DFT results

An In atom (neighbours O at 2.05, 2.13, 2.21 and 2.33 Å; H at 1.79 Å; nearest metal In at 3.14 Å; 1.79 Å from the defect) at interstitial H (charge -1; as H on metal; nearest metals In at 1.8 Å, Ga at 2.1 Å, In at 2.7 Å, In at 2.9 Å and In at 3.3 Å) in amorphous indium-gallium oxide (3:1 In:Ga) was studied in HSE06 on r2SCAN geometries (remark: such values missed their lab check, which had only other elements; a learned potential made the glass; usually not the lowest form at this charge; the sign means little, as η is near 1), where its nuclear quadrupole interaction constant C_Q(¹¹⁵In) equals 390 MHz and its quadrupolar asymmetry parameter η$_{Q}$ equals 0.98. An In atom (bonded to 5 O and 1 H; to 5 O without the defect; 2.04 Å from the defect) at interstitial H (charge -1; as H on metal; nearest metals In at 1.9 Å, In at 2.0 Å, In at 2.8 Å, Zn at 3.0 Å and In at 3.2 Å) in amorphous indium-zinc oxide (5:1 In:Zn) was studied in LAK on r2SCAN geometries (remark: such values missed their lab check, which had only other elements; a learned potential made the glass; usually not the lowest form at this charge; includes a lasting rearrangement of the glass), where its nuclear quadrupole interaction constant C_Q(¹¹⁵In) equals 156 MHz.